Q: What does DFT-r2SCAN give for langbeinite-type Cs₂Mg₂W₃O₁₂?
A: The net magnetic moment is 0.0 μB/atom.

Task: estimate the HSE06+D3 result for CsLi2BS3 (Pnma).
Answer: net magnetic moment 0.0 μB/atom

Task: estimate the DFT-HSE06 result for Ca₅Bi₃O (No. 140).
Answer: net magnetic moment 0.0 μB/atom

Q: What does DFT-r2SCAN give for Ni6AlSi (P4/mmm)?
A: The net magnetic moment is 0.2 μB/atom.

Task: estimate the DFT-r2SCAN result for Cu₂B₂Te₃Se (No. 5).
Answer: net magnetic moment 0.0 μB/atom

Q: What does DFT-r2SCAN give for AuHg (No. 194)?
A: The net magnetic moment is 0.0 μB/atom.

Task: estimate the DFT-r2SCAN result for TlAlF4 (C2/c).
Answer: net magnetic moment 0.0 μB/atom

Task: estimate the DFT-PBEsol result for Sc₇Ge₂Te₂ (No. 44).
Answer: net magnetic moment 0.0 μB/atom

Task: estimate the DFT-r2SCAN result for Sr₂Bi₂Te₅ (No. 164).
Answer: net magnetic moment 0.0 μB/atom

Task: estimate the r2SCAN+rVV10 result for orthorhombic thulium cobaltite (remark: 4f moments left out).
Answer: net magnetic moment 0.0 μB/atom

Task: estimate the DFT-HSE06 result for Li₂BaGeSe₄ (No. 121).
Answer: net magnetic moment 0.0 μB/atom

Q: What does DFT-r2SCAN give for TiPt2Cu (I4/mmm)?
A: The net magnetic moment is 0.0 μB/atom.

Q: What does DFT-r2SCAN give for Ta2O5 (Pmmn)?
A: The net magnetic moment is 0.0 μB/atom.

Q: What does r2SCAN+U give for SrCu₃Ge₄O₁₂ (No. 204)?
A: The net magnetic moment is 0.1 μB/atom.

Q: What does DFT-HSE06 give for AgIn₅Te₈ (No. 111)?
A: The net magnetic moment is 0.0 μB/atom.

Q: What does DFT-r2SCAN give for HoFeC₂ (No. 38) (remark: 4f moments left out)?
A: The net magnetic moment is 0.0 μB/atom.

Task: estimate the r2SCAN+rVV10 result for NaInSnO₄ (No. 26).
Answer: net magnetic moment 0.0 μB/atom

Q: What does DFT-r2SCAN give for Y₂CSe (No. 194)?
A: The net magnetic moment is 0.0 μB/atom.

Task: estimate the DFT-r2SCAN result for barium chromate(V) (No. 166) (remark: the magnetic order is undecided).
Answer: net magnetic moment 0.0 μB/atom

Task: estimate the r2SCAN+U result for Mg3Mn2O7 (Cmc21).
Answer: net magnetic moment 0.5 μB/atom

Q: What does r2SCAN+rVV10 give for delta-potassium hexafluoroaluminate?
A: The net magnetic moment is 0.0 μB/atom.

Q: What does DFT-r2SCAN give for Mn6Fe7 (R-3m)?
A: The net magnetic moment is 0.0 μB/atom.

Task: estimate the DFT-r2SCAN result for Zr₄AlN₂ (No. 194) (remark: the magnetic order is undecided).
Answer: net magnetic moment 0.1 μB/atom

Task: estimate the r2SCAN+rVV10 result for zinc orthostannate (No. 91).
Answer: net magnetic moment 0.0 μB/atom

Q: What does r2SCAN+rVV10 give for scandium(III) sulfide (No. 148)?
A: The net magnetic moment is 0.0 μB/atom.

Task: estimate the r2SCAN0 result for SrMg₂O₃ (No. 71).
Answer: net magnetic moment 0.0 μB/atom

Q: What does DFT-r2SCAN give for Ni₆SiAs (No. 123)?
A: The net magnetic moment is 0.0 μB/atom.

Q: What does DFT-r2SCAN give for CaRu2IrB2 (Cmmm)?
A: The net magnetic moment is 0.0 μB/atom.

Task: estimate the DFT-r2SCAN result for Hf₉W₄Se (No. 194).
Answer: net magnetic moment 0.0 μB/atom

Task: estimate the r2SCAN+rVV10 result for NaSi₂P₃ (No. 36).
Answer: net magnetic moment 0.0 μB/atom

Task: estimate the optB86b-vdW result for Nb₃WSe₈ (No. 6).
Answer: net magnetic moment 0.0 μB/atom

Q: What does DFT-r2SCAN give for hexagonal yttrium oxysulfide?
A: The net magnetic moment is 0.0 μB/atom.